rev-vdW-DF2 gives NbMo3S7Se in #156 a N(E) within ~0.4 eV of EF of 0.190 states/eV per atom.
LAK predicts that lanthanum on the yttrium site in YB2C2 in #127 (1 in 8) has a N(E) within ~0.4 eV of EF of 0.172 states/eV per atom.
DFT (PBE) gives copper on the manganese site (site 2 of 2) in Mn6IrPt in #187 (under +1% of biaxial strain in the (0001) plane, 8.33% Cu) (remark: doubtful: the cells may be in different spin or electronic states, so their differences needn't come from the stated change) a N(E) within ~0.4 eV of EF of 1.111 states/eV per atom, a spin polarization near EF of -6.10 %, a total spin magnetic moment of the cell of 7.945 μB and a maximum local spin moment of 2.639 μB.
DFT (PBEsol) gives a neutral Ag vacancy (next to 6 Ag, 3 Al and 3 Co) in CoAg2Al3 in P3m1 (24-atom cell) a N(E) within ~0.4 eV of EF of 0.585 states/eV per atom, a spin polarization near EF of -15.67 %, a total spin magnetic moment of the cell of 3.683 μB and a maximum local spin moment of 1.008 μB.